Calculated properties

r2SCAN+rVV10 run on hydrogen-free silicon oxycarbide glass with 9 atomic percent carbon (simulated as Si42C10O64), reaction Si-O + NH3 → Si-NH2 + H-O of one molecule with one Si-O bond, at one 1.67 Å bond picked for a low transition state, with the attacked Si bonded to 4 O, and the leaving O to 2 Si at an angle of 158° to the bond (remark: the glass is a bond-switching model) finished: zero-point correction to the transition-state energy (relative to the free gas and the empty glass) = 0.11 eV, zero-point correction to the reaction energy (from the free gas and the empty glass) = 0.08 eV
PBEsol run on AuAl in P2_1/m, #11, disorder due to antisite defects, long-range order parameter 0.00, where 1 is ordered and 0 random (remark: the perfect host distorts too; the lattice partly rebuilt itself on relaxing; a cell changed shape, which a film might not allow; not fully relaxed) finished: root-mean-square displacement of the atoms from their lattice sites = 1.13 Å, largest principal strain against the perfect crystal at equal volume (in any cell, uncertain by up to 2 points) = 14.6 %
ωB97M-V//PBE0-D3(BJ) run on gas-phase reaction LaCl3(C2H4) → LaCl3 + C2H4 (remark: not checked against measurements) finished: bond dissociation enthalpy at 298 K = 61.8 kJ/mol, Gibbs energy of reaction at 298 K and 1 bar = 28 kJ/mol, Gibbs energy of reaction at 500 K and 1 bar = 3 kJ/mol, Gibbs energy of reaction at 700 K and 1 bar = -22 kJ/mol
harmonic transition-state theory on rev-vdW-DF2 run on splitting of Al(C2H5)3Cl* into Al(C2H5)2Cl* + C2H5* on the mixed aluminum/cobalt-terminated CoAl(110) surface (remark: this method missed its lab check on barriers; close to its periodic image, so may depend on the cell's size; the barrier may be too low, as DFT didn't follow the whole path) finished: log10 of the forward rate constant in s⁻¹ (200 °C) = 12.4, log10 of the forward rate constant in s⁻¹ (300 °C) = 12.5, log10 of the forward rate constant in s⁻¹ (400 °C) = 12.6, log10 of the backward rate constant in s⁻¹ (300 °C, per site at unit coverages) = 4.3
HSE06 ΔSCF on r2SCAN geometries run on amorphous form of InGaZnO4, O atom (of a hydroxyl; neighbours In at 2.12 Å (which has 6 O), In at 2.12 Å (6 O); H at 0.963 Å; 0.96 Å from the defect) at an O vacancy holding two H (charge +2; as one H on metal and a hydroxyl; the missing O was bonded to 2 Ga and 1 Zn; nearest metals Ga at 1.8 Å, Ga at 1.9 Å, Zn at 2.5 Å, Zn at 3.9 Å and Ga at 3.9 Å) (remark: a learned potential made the glass; without the cell's charged background, about 0.2 eV higher per unit of positive charge) finished: core-level O 1s binding-energy shift (relative to its element's mean in the defect-free film) = 0.71 eV
ωB97X-D3(BJ) run on the reactant complex of the gas-phase insertion Pt(CH3)3Cp + SiH2 → Pt(SiH2CH3)(CH3)2Cp, singlet finished: Pt-C distance (bond that the reaction breaks) = 2.07 Å, Pt-C Mayer bond order (bond that the reaction breaks) = 0.96, Pt-Si distance (bond that the reaction forms) = 2.97 Å, Pt-Si Mayer bond order (bond that the reaction forms) = 0.24, Si-C distance (bond that the reaction forms) = 3.02 Å, Si-C Mayer bond order (bond that the reaction forms) = 0.06
r2SCAN+rVV10 run on layered hexagonal (held flat) Al0.67Sc0.33N with Ga on 50% of the cation sites, stress-free, one quasi-random Ga24Sc16Al8N48 cell finished: lattice constant a = 3.445 Å, lattice constant c = 4.478 Å
PBEsol run on RhGe in Pnma, #62, r2SCAN structure, axes b < a < c finished: product ρλ of resistivity and mean free path (constant mean free path, along a) = 33.3 ×10⁻¹⁶ Ω m², product ρλ of resistivity and mean free path (constant mean free path, along b) = 7.78 ×10⁻¹⁶ Ω m², product ρλ of resistivity and mean free path (constant mean free path, along c) = 18.6 ×10⁻¹⁶ Ω m², product ρλ of resistivity and mean free path (constant mean free path, from the conductivity's mean over directions) = 14.1 ×10⁻¹⁶ Ω m²
harmonic transition-state theory on RPBE//rev-vdW-DF2 run on the reaction CNH* → CN* + H* on Al/Ir-terminated IrAl(110) finished: log10 of the forward rate constant in s⁻¹ (200 °C) = 1.9, log10 of the forward rate constant in s⁻¹ (300 °C) = 3.7, log10 of the forward rate constant in s⁻¹ (400 °C) = 4.9, log10 of the backward rate constant in s⁻¹ (300 °C, per site at unit coverages) = 5.0
r2SCAN+rVV10 run on a-Ta2O5 (4.7 OH/nm²), reaction C4H9S* → C4H8 + S* + H* at a full inhibitor layer of butanethiol (bound by BuSH + OH* → C4H9S* + H2O; 3.1 per nm²), 1.27 nm² cell (remark: this method missed its lab check on layers' densities and losses; one patch of a glass that a learned potential made; the slab has a lower form) finished: activation barrier = 1.94 eV, reaction energy (to the adsorbed products) = 1.45 eV, reaction energy (to the separated products) = 1.96 eV, desorption energy of the gaseous product = 0.51 eV
rev-vdW-DF2 run on free-standing 2H-WSe2 monolayer with an adsorbed Ni atom (remark: such values missed their lab check) finished: transition level above valence band (+1/0) = -0.28 eV, transition level below conduction band (+1/0) = 1.88 eV, transition level relative to the vacuum level (+1/0) = -5.59 eV
ωB97M-V//ωB97X-D3(BJ) run on gaseous RhCp(SMe2), name: (cyclopentadienyl)(dimethyl sulfide)rhodium (remark: not checked against measurements; spin-contaminated; lacks the spin-orbit correction) finished: anion vertical detachment energy = 0.94 eV
r2SCAN on HSE06 geometries run on alpha-quartz SiO2 in P3221, Al on Si's site next to interstitial Cu, charge -1, spin 1/2, about C2 symmetry, nucleus: Cu with 2 O at 2.07 Å and 1 Si at 2.30 Å, part of the defect and with the most spin (remark: transition-metal guests' couplings missed their lab check; this charge is never the stable one; much of the isotropic part may be the PAW potential's error; the orbital term is left out, and may be large) finished: isotropic ⁶³Cu hyperfine coupling a = 3395 MHz
r2SCAN run on rutile MgF2, Si_{F} center (remark: the spin is unsure) finished: unpaired electrons (charge +3) = 0.0, unpaired electrons (charge +2) = 1, unpaired electrons (charge +1) = 0.0, unpaired electrons (charge 0) = 1, unpaired electrons (charge -1) = 2, unpaired electrons (charge -2) = 1
harmonic transition-state theory on optB88-vdW//rev-vdW-DF2 run on the reaction Mo((CH3)3CN)2(N(CH3)2)(NH2)* → Mo((CH3)3CN)2(NH2)* + N(CH3)2* on Mo/N-terminated β-Mo2N(001) (remark: the same calculation in rev-vdW-DF2 missed its lab check on barriers; the program warned about an electronic state) finished: log10 of the forward rate constant in s⁻¹ (200 °C) = 1.2, log10 of the forward rate constant in s⁻¹ (300 °C) = 3.4, log10 of the forward rate constant in s⁻¹ (400 °C) = 5.0, log10 of the backward rate constant in s⁻¹ (300 °C, per site at unit coverages) = 8.2
CCSD(T)//ωB97X-D3(BJ) run on electron-attachment-induced NCO loss from gas-phase Te(NCO)2 giving Te(NCO)⁻ (remark: not checked against measurements) finished: thermochemical threshold energy at 0 K = 0.03 eV
r2SCAN+rVV10 run on Bi adatom on a freestanding h-BN monolayer (remark: such values missed their lab check) finished: transition level above valence band (+1/0) = 0.12 eV, transition level relative to the vacuum level (+1/0) = -5.92 eV, transition level above valence band (0/-1) = 4.43 eV, transition level relative to the vacuum level (0/-1) = -1.62 eV
RPBE//r2SCAN+rVV10 run on fluorinated α-Al2O3(0001) with 15.3 F/nm², ligand transfer F* + AlCl3 → Cl* + AlFCl2, which hands Cl to a top Al atom (originally bonded to 3 O and 3 F), 1.37 nm² cell (remark: not checked against measurements; a surface atom is also pulled from its site) finished: reaction energy (from the separated reactants to the adsorbed products, before desorption) = 1.05 eV
ωB97M-V/SMD//B3LYP-D4 run on first intermediate in the aqueous cleavage of the Si-Si bond of Si(SiH3)F2-SiH3 (a cluster model of silicon) by H2F3⁻, 3 further explicit waters, etchant at 1 mol/L, associative path; at this point: adduct finished: Si-Si Wiberg bond order (bond to the leaving group) = 0.92, intrinsic atomic orbital charge on the central Si = 1.21 e, intrinsic atomic orbital charge on the leaving Si = 0.30 e
HSE06 run on wurtzite GaN, Pb_{Ga} center, in its lowest form at each charge (remark: not checked against measurements) finished: transition level above the valence band top at a hydrostatic volume change of -1.5% (+1/0) = 2.734 eV, transition level above the valence band top at a hydrostatic volume change of +1.5% (+1/0) = 2.612 eV, transition level above the valence band top at -2% biaxial strain in the (001) plane (+1/0) = 2.682 eV, transition level above the valence band top at +2% biaxial strain in the (001) plane (+1/0) = 2.478 eV, transition level above the valence band top at -1% strain under uniaxial stress along [100] (+1/0) = 2.640 eV, transition level above the valence band top at +1% strain under uniaxial stress along [100] (+1/0) = 2.629 eV
r2SCAN run on amorphous oxide of Ga and Zn in the atomic ratio 5:1, O atom (bonded to 2 Ga and 2 Zn; 3.20 Å from the defect) at an O vacancy holding two H (charge +2; as one H on metal and a hydroxyl; the missing O was bonded to 2 Ga and 2 Zn; nearest metals Ga at 1.8 Å, Zn at 2.2 Å, Ga at 2.3 Å, Zn at 2.5 Å and Ga at 3.2 Å) (remark: such values missed their lab check; a learned potential made the glass) finished: quadrupole coupling C_Q of ¹⁷O = -2.77 MHz, field-gradient asymmetry η = 0.18
HSE06 run on HfZrO4 in Pc, #7, Cu_{Hf} center, net spin 1 μB at charge -2 and 0 μB at charge -3 (remark: such values missed their lab check) finished: relaxation energy (charge -2, from the geometry of charge -3) = 1.41 eV, Huang Rhys factor (charge -2, from the geometry of charge -3) = 48, effective phonon energy (charge -2, along the -2/-3 configuration coordinate) = 25 meV, relaxation energy (charge -3, from the geometry of charge -2) = 1.06 eV, Huang Rhys factor (charge -3, from the geometry of charge -2) = 44, effective phonon energy (charge -3, along the -2/-3 configuration coordinate) = 19 meV
PBEsol run on Si(110) with adsorbed H covering the rest of the surface, band of the Si-H stretch of SiH bonded to Ge and two Si (one mode per cell) at the reacting site after the step SiH2Cl2(g) → SiHCl2* + H* (at two bonded surface atoms (bare Ge and bare Ge)), 1.3 nm² cell (remark: not checked against measurements; the product may have lower forms; rough, from few k-points) finished: infrared intensity (per cell, summed over both in-plane directions) = 110 km/mol
LDA run on anatase TiO2 with 1 Al for Ti and 1 Cl for O in 8 formula units, lowest arrangement found, stress-free, space group P1, the ideal anatase cell's axes a ≤ b (remark: not checked against measurements; includes local shifts around the defects) finished: mean polar displacement of Ti along a = 0.046 Å, mean polar displacement of Ti along b = 0.015 Å, mean polar displacement of Ti along c = 0.045 Å
r2SCAN+rVV10 run on bare Co(0001), reaction [C5H7O2]* + Hf(NMe2)4 → NMe2* + [C5H7O2]Hf(NMe2)3* (Hf(NMe2)4 = tetrakis(dimethylamido)hafnium) at a full inhibitor layer of acetylacetone (enol) (bound by Hacac → C5H7O2* + ½ H2; 2.7 per nm²), 1.47 nm² cell (remark: not checked against measurements; other bonds change too) finished: reaction energy (from the separated reactants to the adsorbed products) = 0.78 eV
ωB97M-V//PBE0-D3(BJ) run on gas-phase reaction Ga(triaz) → Ga + triaz, triaz: 1,3-diisopropyltriazenido (remark: not checked against measurements; unsure, as CCSD(T) disagrees) finished: bond dissociation enthalpy at 298 K = 332.4 kJ/mol, Gibbs energy of reaction at 298 K and 1 bar = 293 kJ/mol, Gibbs energy of reaction at 500 K and 1 bar = 265 kJ/mol, Gibbs energy of reaction at 700 K and 1 bar = 235 kJ/mol
HSE06 on r2SCAN+rVV10 geometries run on 4-layer WS2 system with the bottom-to-top layer order AbA, CaC, AbA, BcB, sites lettered from the bottom, anions in capitals (remark: not checked against measurements) finished: mean electrostatic potential at layer 2's atoms minus layer 1's (from the bottom) = 53.9 mV, mean electrostatic potential at layer 3's atoms minus layer 2's (from the bottom) = -48.9 mV, mean electrostatic potential at layer 4's atoms minus layer 3's (from the bottom) = -54.2 mV
r2SCAN run on amorphous In-Ga-Zn-O (In:Ga:Zn = 5:1:6), O atom (bonded to 3 Zn; 3.35 Å from the defect) at interstitial H (charge -1; as a hydroxyl; nearest metals Zn at 2.3 Å, Zn at 2.4 Å, Zn at 2.8 Å, Zn at 2.8 Å and In at 2.8 Å) (remark: such values missed their lab check; a learned potential made the glass; it may ionize in a larger cell; metals trap two of the electrons, and in HSE06 such forms are almost never as stable as charge +1; includes a lasting rearrangement of the glass) finished: quadrupole coupling C_Q of ¹⁷O = 4.08 MHz, field-gradient asymmetry η = 0.61
r2SCAN + a Boltzmann size-effect model run on ZrNi2Si2 in I4/mmm, #139, (111) top surface, current along [1-10], single crystal with fully diffuse surfaces (remark: not checked against measurements; its bulk resistivity comes from a calculation that missed its lab check) finished: thin-film resistivity at 295 K (5 nm thick) = 23.9 μΩ cm, thin-film resistivity at 295 K (10 nm thick) = 20.0 μΩ cm, thin-film resistivity at 295 K (20 nm thick) = 17.9 μΩ cm
LAK on r2SCAN geometries run on amorphous oxide of Ga and Zn in the atomic ratio 1:5, H atom (neighbours Zn at 1.68 Å (which has 3 O), Zn at 2.01 Å (4 O), Zn at 2.16 Å (4 O); nearest O at 2.55 and 2.70 Å) at interstitial H (charge -1; as H on metal; nearest metals Zn at 1.7 Å, Zn at 2.0 Å, Zn at 2.2 Å, Zn at 3.0 Å and Ga at 3.2 Å) (remark: such values missed their lab check, which had only other elements; a learned potential made the glass; usually not the lowest form at this charge) finished: quadrupole coupling C_Q of ²H = 0.039 MHz, field-gradient asymmetry η = 0.17
HSE06 run on interstitial O in amorphous In-Ga-Zn-O with an In:Ga:Zn atomic ratio of 1:2:1, at a site where it rests at charge 0 as a peroxide ion, with O bonded to Zn at 2.04 Å, Zn at 2.04 Å, Zn at 2.05 Å, and O bonded to Ga at 2.01 Å, In at 2.20 Å (remark: a learned potential made the glass; not checked against measurements, and a related check on crystals missed; a single hole may be bound too weakly; one site in one model; includes a lasting rearrangement of the glass) finished: effective correlation energy U = -0.98 eV
r2SCAN run on amorphous In-Ga-Zn oxide (In:Ga:Zn = 3:2:1), O atom (bonded to 1 In, 1 Ga and 1 Zn; 2.81 Å from the defect) at interstitial H (charge -1; as H on metal; nearest metals In at 1.9 Å, In at 1.9 Å, Zn at 2.7 Å, In at 3.2 Å and In at 3.3 Å) (remark: such values missed their lab check; a learned potential made the glass; usually not the lowest form at this charge) finished: quadrupole coupling C_Q of ¹⁷O = 4.49 MHz, field-gradient asymmetry η = 0.60